Calculated properties

According to r²SCAN+rVV10, Rb₂BeAsH (space group No. 11) has a Rb 4p PDOS per atom integrated over occupied states of 6.0, a centroid of the occupied Rb 4p PDOS (E_VBM = 0) of -11.69 eV, an As 4s PDOS per atom integrated over occupied states of 1.5, a centroid of the occupied As 4s PDOS (E_VBM = 0) of -9.15 eV, an As 4p PDOS per atom integrated over occupied states of 4.2 and a centroid of the occupied As 4p PDOS (E_VBM = 0) of -0.84 eV.
According to r2SCAN, Y₃CoIn₃Ge₂ (space group No. 189) has an average Y Bader charge of 1.58 e, an average Co Bader charge of -0.85 e, an average In Bader charge of -0.24 e and an average Ge Bader charge of -1.59 e.
At the r²SCAN+rVV10 level, Cs4H2ClF (space group Imma) shows a Cs 5p PDOS per atom integrated over occupied states of 6.0, a centroid of the occupied Cs 5p PDOS (E_VBM = 0) of -8.10 eV, a H 1s PDOS per atom integrated over occupied states of 1.6, a centroid of the occupied H 1s PDOS (E_VBM = 0) of -0.24 eV, a Cl 3p PDOS per atom integrated over occupied states of 5.8 and a centroid of the occupied Cl 3p PDOS (E_VBM = 0) of -2.75 eV.
According to r2SCAN, Sc₂Mg₂PdPt₂Zn (space group No. 115) has a Sc 3d PDOS per atom integrated over occupied states of 2.0, an occupied Sc 3d band center relative to the Fermi level of -2.52 eV, a Pd 4d PDOS per atom integrated over occupied states of 9.4, an occupied Pd 4d band center relative to the Fermi level of -3.42 eV, a Pt 5d PDOS per atom integrated over occupied states of 9.2 and an occupied Pt 5d band center relative to the Fermi level of -3.57 eV.